Simulation summary

adsorbed Co(CO)3(NO) on alpha-cristobalite SiO2(101), 4.9 single SiOH/nm², molecularly adsorbed at 0.61 per nm² by RPBE-D3//r2SCAN+rVV10 (remark: the same calculation in r2SCAN+rVV10 missed its lab check) -> electronic adsorption energy ΔE_ads, exothermic negative -0.40 eV
gaseous VBr3, name: vanadium tribromide by ωB97M-V//ωB97X-D3(BJ) (remark: not checked against measurements; unsure, as CCSD(T) disagrees) -> vertical ionization potential 9.47 eV, adiabatic ionization energy (AIE) 9.20 eV